Simulation summary

formula & space group & theory & volume [Å³ per atom] \\
\hline
Ga10CdO16 & R3m, rhombohedral & r2SCAN & 11 \\